Computed values

## B1 LiCl, (001) face, t_film = 15.4 Å
PBE+D3 results
specific surface energy: 0.37 J m-2

## CdSe (P6₃/mmc, #194), (112̄0) face, t_film = 8.1 Å
PET-OMat-S (machine-learned potential) results
specific surface energy: 0.05 J m-2

## Ca2N (R-3m), (11-20) surface, 9.0 Å film
r²SCAN results
remark: doubtful: it includes the strain energy of another functional's geometry
specific surface energy: 0.96 J m-2

## MnP-type NiSi, (100) face, t_film = 12.8 Å
PBE+D2 results
remark: doubtful: it includes the strain energy of another functional's geometry
specific surface energy: 2.68 J m-2

## alpha-Sr2VO4 (I4/mmm), (001) surface, 18.8 Å film
AM05 results
remark: doubtful: it includes the strain energy of another functional's geometry
specific surface energy: 0.69 J m-2

## barite-type KO₄Cl, (001) face, t_film = 7.3 Å
GGA-PBE results
remark: doubtful: it includes the strain energy of another functional's geometry
specific surface energy: 0.13 J m-2

## In₂PSb (P3m1, #156), (112̄0) face, t_film = 4.4 Å
GGA-PBE results
remark: doubtful: it includes the strain energy of another functional's geometry
specific surface energy: 0.29 J m-2

## ZrTiSi4 (F222), (110) surface, 6.4 Å film
optB88-vdW results
remark: doubtful: it includes the strain energy of another functional's geometry
specific surface energy: 2.02 J m-2

## BaLaGaO4 (I4mm), (100) surface, 9.9 Å film
optB88-vdW results
remark: doubtful: it includes the strain energy of another functional's geometry
specific surface energy: 1.22 J m-2

## CdZnSSe (P3m1, #156), (112̄0) face, t_film = 6.0 Å
GGA-PBEsol results
specific surface energy: 0.32 J m-2

## TiVSi₄ (Amm2, #38), (010) face, t_film = 3.5 Å
GGA-PBEsol results
remark: doubtful: it includes the strain energy of another functional's geometry
specific surface energy: 2.38 J m-2

## Hg₃ZnSe₂Te₂ (Cm, #8), (010) face, t_film = 4.4 Å
MACE-MPA-0 (machine-learned potential) results
specific surface energy: 0.08 J m-2

## Ga₅PAs₄ (R3m, #160), (112̄0) face, t_film = 4.0 Å
r²SCAN results
remark: doubtful: it includes the strain energy of another functional's geometry
specific surface energy: 0.58 J m-2

## ZrO₂ (Pca2₁, #29), (100) face, t_film = 10.6 Å
GGA-PBE results
remark: doubtful: the cells may differ in a second way, such as a distortion that only some of them made, so their differences needn't come from the stated change
specific surface energy: 1.09 J m-2
lab value: ZrO2 (monoclinic, P21/c): mean surface energy = 2.9 J/m² (surface enthalpy, hydrated surface, averaged over facets, calorimetry on nanoparticles)

## ZnO, (101̄0) face, t_film = 14.2 Å
PET-OMAD-S (machine-learned potential) results
specific surface energy: 0.99 J m-2

## ZrSiO₄ (I4̄m2, #119), (100) face, t_film = 7.4 Å
PET-OMat-S (machine-learned potential) results
specific surface energy: 0.61 J m-2